With DFT (LDA), we obtain for a neutral hydrogen interstitial (H_i) in graphite (C) [P63/mmc, No. 194] (36-atom cell) (remark: doubtful: the moment doesn't fit the electron count, so bands are partly filled on this k-mesh) a total spin magnetic moment of the cell of 0.688 Bohr magnetons and a largest local spin magnetic moment μ_spin of 0.040 Bohr magnetons. With revPBE, we obtain for neutral antisite tellurium on the tin sublattice (Te_Sn) (3-fold site) in Sn2GeSTe2 [P3m1, No. 156] (24-atom cell, from the pure elements) (remark: doubtful: it includes the strain energy of another functional's geometry) an E_form of 1.8 eV. With PBE+D3(BJ), we obtain for a tin-for-aluminum substitution (Sn_Al) (5-fold site) in andalusite (Al2SiO5) (1 in 8) a total spin magnetic moment of the cell of 0.994 Bohr magnetons and a largest local spin magnetic moment μ_spin of 0.706 Bohr magnetons. With DFT (r2SCAN), we obtain for an aluminum-for-silicon substitution (Al_Si) (site 1 of 3) in ordered Sn0.125Si0.375Ge0.5 [Cm, No. 8] (1 in 12) a DOS within ~0.4 eV of EF of 0.103 states/eV per atom. With DFT (LDA), we obtain for the (10-10) facet of epsilon-TiO (11.6 Å film) (remark: doubtful: it includes the strain energy of another functional's geometry) a surface energy σ of 2.4 J/m². Calculations on MoReS4 [Cm, No. 8] with WC yield a DOS within ~0.2 eV of EF of 0.433 states/eV per atom. Calculations on neutral antisite titanium on the iridium sublattice (Ti_Ir) in TiIrO4 [Cmmm, No. 65] (24-atom cell) with DFT-PBEsol yield a DOS within ~0.4 eV of EF of 0.336 states/eV per atom. With PBE+D3(BJ), we obtain for P2Se3 [C2/m] a mean atomic volume of 21 Å³ per atom. With DFT-PBEsol, we obtain for Te substituting for Sb (next to 2 Ga and 2 In) in InGa2AlSb4 [Pmm2] (1 in 16) (remark: doubtful) an energy of substitution of 0.1 eV. With HSE06@PBE, we obtain for a sheet of Ga2SeS [P-3m1] (2 layers) a theoretical band-gap energy of 2.6 eV. Calculations on Fe3Co2 [Fmmm] with PET-OMat-S (machine-learned potential) yield a GH of 84.57 GPa, a Young's modulus (Voigt–Reuss–Hill average) of 217.2 GPa, a ν_VRH of 0.284, an isotropic aggregate VP of 5.820 km s⁻¹, a speed of sound (shear waves, polycrystal) of 3.194 km s⁻¹ and a Debye temperature from elastic wave velocities of 470.6 K. Calculations on the (110) facet of SiO2 [C2221, No. 20] (4.3 Å film) with rigid-ion Morse (force field) yield a surface energy σ of 1.3 J/m². As measured, SiO2 (phase not stated) has a mean surface energy of 0.287 J/m² (surface free energy in vacuo).